r2SCAN+rVV10 predicts that the hexagonal BeO(10-10)/orthorhombic Ag2O3(110) interface has a work of separation of 0.87 J/m², a shortest distance across of 1.65 Å and an interface dipole of -0.52 eV. r2SCAN+rVV10 gives the tetragonal Bi2O2Se(103)/orthorhombic RbO(001) interface a work of separation of 0.40 J/m², a shortest distance across of 2.83 Å and an interface dipole of 2.70 eV. r2SCAN+rVV10 predicts that Sb(0001) on MoN(10−11) has a work of separation of 1.48 J/m², a work of adhesion (at most twice the metal's surface energy) of 0.60 J/m², a contact angle of 0 degrees and a spacing of 2.28 Å. r2SCAN with HSE06 band edges predicts that a TiZn3/SiGe(100) Schottky junction (remark: this method failed its lab check) has an electron barrier of 0.44 eV and a hole barrier of 0.60 eV. r2SCAN with HSE06's opening predicts that amorphous SiO2/predominantly crystalline HfO2 with an oxide layer of 75% barium and 25% lead (remark: a learned potential made the glass) has a calculated slab gap of 4.213 eV. r2SCAN+rVV10 predicts that the orthorhombic Sb2S3(100)/tetragonal InGaP2(100) [zincblende (110)] interface has a work of separation of 0.39 J/m², a shortest distance across of 2.73 Å and an interface dipole of -0.41 eV. HSE06 gives substitutional Pt on the Ti site at the TiSi(101)/Si(001) interface (impurity sheet density 1.69×10¹⁴ cm⁻²) (remark: another sort of site lies lower; a lone dopant may differ; an idealized interface; the same calculation in r2SCAN failed its lab check) an energy relative to the main interface site (in place of Si, in the first atomic layer of Si) of -1.61 eV, an energy relative to the main interface site (in place of Ti, in the second atomic layer of TiSi) of 0.00 eV, an energy relative to the main interface site (in place of Ti, in the third atomic layer of TiSi) of 0.09 eV and an energy relative to the main interface site (in place of Ti, in the interior of TiSi) of 0.04 eV. r2SCAN+rVV10 gives Fm-3m Cu(110) on R-3m Ge4As2Te7(0001) a shortest distance across of 2.56 Å and an interface dipole of 0.18 eV. a dielectric-dependent hybrid + spin-orbit coupling predicts that β-In0.25Ga1.75O3/β-Al0.25Ga1.75O3 on β-In0.25Ga1.75O3(−201) has an electron barrier from the first layer into the second of 0.139 eV, a calculated first layer's gap of 4.757 eV and a calculated second layer's gap of 4.966 eV. r2SCAN+rVV10 gives the tetragonal MoSi2(110)/trigonal BaMg2As2(0001) interface (remark: this method failed a lab check: work of separation) a work of separation of 1.51 J/m². r2SCAN+rVV10 with HSE06 band edges predicts that rhombohedral InSe(0001) deposited on trigonal MgO2H2(0001) has a valence offset (film less substrate) of 0.01 eV and a conduction offset (film less substrate) of -5.41 eV. r2SCAN+rVV10 gives tetragonal CuAlSe2(103) deposited on tetragonal CuInS2(103), fit 4 (remark: not checked against measurements) a valence offset (film less substrate) of 0.04 eV and a conduction offset (film less substrate) of 1.21 eV. r2SCAN predicts that a crystalline TiYC2 gate on a-ZrO2, interfacial oxygen 4.5 nm⁻² (remark: a learned potential made the glass) has a work function of the parted electrode of 4.229 eV. r2SCAN+rVV10 predicts that P4/mmm K2PtCl4(001) on P21 HfZrO4(001) [ferroelectric hafnia (100)] has a work of separation of 0.23 J/m², a shortest distance across of 2.72 Å and an interface dipole of -0.54 eV. r2SCAN+rVV10 with HSE06 band edges predicts that InSe(0001) [P63/mmc] deposited on tetragonal TaBO4(110) has a valence offset (film less substrate) of 3.79 eV and a conduction offset (film less substrate) of -0.38 eV. r2SCAN gives a ScAl3/N-terminated diamond(100) Schottky junction an interface energy of 1.71 J/m².